DFT results

RPBE//rev-vdW-DF2 predicts that OH adsorbed on the Si-terminated (011) surface of MnP-type RhSi (axes b < a < c) with 12.6 Si per nm² adsorbed beforehand (simulation cell of 1.58 nm² in the surface plane) (remark: the same calculation in rev-vdW-DF2 missed its lab check on clean surfaces; the surface itself rearranges; the layer rearranges into a higher form than its reference, and a lower one may exist; the search may have missed a lower arrangement of the layer) has a reaction energy of formation from gaseous H2O and gaseous H2 of -0.73 eV and a shift in adsorption energy vs. the clean surface (positive if weaker) of 0.22 eV.
optB88-vdW//rev-vdW-DF2 predicts that AlH(CH3) adsorbed on the PF3-precovered Al-terminated RuAl(100) surface (1.9 PF3/nm²) (simulation cell of 1.07 nm² in the surface plane) (remark: the same calculation in rev-vdW-DF2 missed its lab check on clean surfaces) has an energy of formation from Al(s) and CH4(g) of -0.33 eV and a shift in adsorption energy vs. the clean surface (positive if weaker) of -0.38 eV.